Simulation summary

Within HSE06 on r2SCAN+rVV10 geometries, antipolar orthorhombic Hf0.5Zr0.5O2 (Pbca) with 3.12% C substitution on the anion sublattice and 3.12% compensating vacancies on the O sublattice (fully relaxed, single Hf16Zr16C2O60 SQS) (remark: not checked against measurements) is found to have an offset of the highest occupied level from that of the polar Pca2_1 phase, aligned at the anions of 0.04 eV and a conduction band minimum relative to that of the polar Pca21 phase (aligned at the anions) of -0.02 eV.

Within HSE06 on r2SCAN+rVV10 geometries, Hf0.25Zr0.75O2 with the monoclinic P21/c structure, Ba acceptors on 6.25% of the cation sublattice, O-site vacancies (3.12%) providing charge compensation (fully relaxed, single Zr23Hf7Ba2O62 SQS) (remark: not checked against measurements) is found to have an offset of the highest occupied level from that of the polar Pca2_1 phase, aligned at the anions of -0.04 eV and a conduction band minimum relative to that of the polar Pca21 phase (aligned at the anions) of 0.02 eV.

monoclinic P21/c ZrO2 co-doped with Y (9.38%) and V (9.38%) on the cation sublattice (fully relaxed, single Zr26Y3V3O64 SQS) was studied in HSE06 on r2SCAN+rVV10 geometries (remark: not checked against measurements; the polar phase is strongly distorted), where its offset of the highest occupied level from that of the polar Pca2_1 phase, aligned at the anions equals 0.05 eV and its conduction band minimum relative to that of the polar Pca21 phase (aligned at the anions) equals 0.01 eV.

Si-doped m-Hf0.25Zr0.75O2 (P21/c), 6.25 cat% Si (fully relaxed, single Zr23Hf7Si2O64 SQS) was studied in HSE06 on r2SCAN+rVV10 geometries (remark: not checked against measurements; a more distorted form of the stress-free polar phase is lower), where its offset of the highest occupied level from that of the polar Pca2_1 phase, aligned at the anions equals -0.01 eV and its conduction band minimum relative to that of the polar Pca21 phase (aligned at the anions) equals -0.11 eV.

Ba/Nb-codoped ZrO2 in the antipolar Pbca phase, 3.12 cation% Ba and 6.25 cation% Nb (fully relaxed, single Zr29Nb2BaO64 SQS) was studied in HSE06 on r2SCAN+rVV10 geometries (remark: not checked against measurements), where its offset of the highest occupied level from that of the polar Pca2_1 phase, aligned at the anions equals 0.09 eV and its conduction band minimum relative to that of the polar Pca21 phase (aligned at the anions) equals 0.00 eV.

antipolar orthorhombic (Pbca) Hf0.5Zr0.5O2 with Mg on 6.25% of the cation sites and Nb on 12.5% of the cation sites (stress-free, one quasi-random Hf13Zr13Nb4Mg2O64 cell) was studied in HSE06 on r2SCAN+rVV10 geometries (remark: not checked against measurements), where its offset of the highest occupied level from that of the polar Pca2_1 phase, aligned at the anions equals 0.08 eV and its conduction band minimum relative to that of the polar Pca21 phase (aligned at the anions) equals -0.13 eV.

monoclinic P21/c Hf0.5Zr0.5O2 co-doped with La (12.5%) and W (6.25%) on the cation sublattice (fully relaxed, single Hf13Zr13La4W2O64 SQS) was studied in HSE06 on r2SCAN+rVV10 geometries (remark: not checked against measurements; the monoclinic phase is strongly distorted), where its offset of the highest occupied level from that of the polar Pca2_1 phase, aligned at the anions equals 0.02 eV and its conduction band minimum relative to that of the polar Pca21 phase (aligned at the anions) equals 0.21 eV.

Hf0.5Zr0.5O2:Al,Cl (antipolar Pbca, Al = 6.25% of cations, Cl = 3.12% of anions) (fully relaxed, single Hf15Zr15Al2O62Cl2 SQS) was studied in HSE06 on r2SCAN+rVV10 geometries (remark: not checked against measurements), where its offset of the highest occupied level from that of the polar Pca2_1 phase, aligned at the anions equals 0.11 eV and its conduction band minimum relative to that of the polar Pca21 phase (aligned at the anions) equals -0.07 eV.